Calculated properties

compound, space group, functional, result, measured
CuAlTeS, Pmc21, r2SCAN, electronic permittivity by r2SCAN 7.40, -
Ga2S3, #36, r2SCAN+rVV10, density 3.00 g/cm³; energy above competing phases 28 meV/atom; cohesive energy 3.85 eV/atom, "Ga2S3 (Cc): cohesive energy 3.92 eV per atom (heats of formation); Ga2S3 (monoclinic, wurtzite superstructure, Cc): density 3.77 g/cm³"
TiPbCa2Si2O10, #2, HSE06, calculated least direct gap 4.04 eV, -
Hf8RbN9, #164, r2SCAN, density 12.08 g/cm³; energy above competing phases 34 meV/atom; cohesive energy 7.03 eV/atom; states at Fermi level 0.21 per eV per atom, -
SnFe8Cs8Si15O48, #1, r2SCAN+U, density 3.47 g/cm³; energy above competing phases 22 meV/atom, -
GeB31P32, #215, r2SCAN+rVV10, density 3.07 g/cm³; energy above competing phases 35 meV/atom; cohesive energy 5.33 eV/atom; states at Fermi level 0.08 per eV per atom, -
VTlO3, #11, r2SCAN+rVV10, calculated band gap 2.3 eV, -
Re2Ni2PbTeO14, #143, r2SCAN+U+rVV10, largest atomic moment 1.73 μB; magnetisation 0.00 T; lead of parallel spins over the best other order -2.3 meV per magnetic atom, -